First-principles data

1. CH3C(O)CHCCHCH/Ir(111): rev-vdW-DF2 shortest adsorbate-to-substrate C–Ir bond distance 2.00 Å, shortest adsorbate-to-substrate O–Ir bond distance 2.10 Å, longest intra-adsorbate C-C bond length 1.50 Å, adsorbate C–O bond length 1.26 Å